{"formula": "the second intermediate in the aqueous cleavage of the Si-N bond of Si(OH)3-NH2 (a cluster model of silicon nitride) by HF2⁻", "case": "1 further explicit water, etchant at 1 mol/L, associative path; at this point: adduct", "xc": "B3LYP-D4/C-PCM", "Si-N distance (bond to the leaving group) [Å]": 1.965, "Si-F distance (new bond) [Å]": 1.727, "angle between the new bond and the bond to the leaving group [degrees]": 176}
{"formula": "the third transition state in the aqueous cleavage of the Si-N bond of Si(NHSiH3)(NH2)2-NHSiH3 (a cluster model of silicon nitride) by H2PO4⁻", "case": "3 further explicit waters, etchant at 1 mol/L, associative path; at this point: Si-N breaks", "xc": "B3LYP-D4/C-PCM", "Si-N distance (bond to the leaving group) [Å]": 2.637, "magnitude of the imaginary frequency [cm-1]": 107}
{"formula": "first-order saddle point on the gas-phase protolysis pathway from SiH3N(CH3)2 + PH3 to PH2SiH3 + HN(CH3)2", "case": "on the singlet potential energy surface", "xc": "ωB97X-D3(BJ)", "Si-N distance (breaking bond) [Å]": 1.84, "Si-N Mayer bond order (breaking bond)": 0.77, "H-P distance (breaking bond) [Å]": 2.04, "H-P Mayer bond order (breaking bond)": 0.46, "Si-P distance (forming bond) [Å]": 3.03, "Si-P Mayer bond order (forming bond)": 0.32}
{"formula": "fifth transition state in the aqueous cleavage of the Si-N bond of Si(NH2)F2-N(SiH3)2 (a cluster model of silicon nitride) by F⁻ with NH4⁺", "case": "3 further explicit waters, etchant at 1 mol/L, its parts already together, associative path; at this point: Si-N breaks", "xc": "B3LYP-D4/C-PCM", "Si-N distance (bond to the leaving group) [Å]": 2.693, "magnitude of the imaginary frequency [cm-1]": 79}